Calculated properties

C5H6BrNO4S in P2_1/c | r2SCAN+rVV10 | mean Bader charge (C): -0.03 e | mean Bader charge (H): 0.11 e | mean Bader charge (O): -0.92 e | mean Bader charge (N): 0.48 e | mean Bader charge (S): 2.66 e | mean Bader charge (Br): 0.04 e
HgNpO8P2 in C2/m | r2SCAN+U | sizes of spin moments (with spin-orbit coupling, Np): 2.48 μB | net spin moment (with spin-orbit coupling): 2.87 μB per formula unit
Au3Ba2PdSb4 in P-4m2 | r2SCAN+rVV10 | mean interband ε2 from 800 to 2500 nm: 30
Ga3PtSr in I4mm | DFT-r2SCAN | absorption of a small sphere in water (400 to 700 nm): 25 μm²/μm³ | absorption of a small sphere in water (700 to 1350 nm): 3.8 μm²/μm³
Fe2Hf4In3Sn2 in P2/m | DFT-r2SCAN | states at Fermi level with spin-orbit coupling: 0.33 per eV per atom
C7H11Cl3O in P-1 | r2SCAN+rVV10 | electron mass (at 6° from the normal to the bc plane): 3.4 m_e | electron mass (at 14° from [011]): 11 m_e | electron mass (at 18° from [01−1]): 18 m_e
Cr2S3 in R-3m | r2SCAN+rVV10 | distance to the next valence band of its spin: 0.04 eV
minrecordite (C2CaO6Zn) | DFT-r2SCAN | electron effective mass: 1.00 electron masses
Ba3Nb2O9Sr in P-3m1 | DFT-HSE06 | calculated least direct gap: 4.50 eV | calculated band gap with spin-orbit coupling: 4.43 eV
Ba3LiO9Ru2 in Cmcm | DFT-r2SCAN | electron effective mass: 6.30 electron masses
Heusler AlNbNi2 | DFT-r2SCAN | reflectance (450 nm): 50 % | reflectance (550 nm): 47 % | reflectance (633 nm): 44 % | reflectance (650 nm): 46 %
Au2La3Pt7 in R-3m | DFT-r2SCAN | plasma frequency: 2.72 eV | rms Fermi velocity: 3.13 ×10⁵ m/s | resistivity times mean free path: 23.3 ×10⁻¹⁶ Ω m² | lowest plasma frequency: 2.57 eV | highest plasma frequency: 3.01 eV | resistivity times mean free path along best axis: 18.5 ×10⁻¹⁶ Ω m²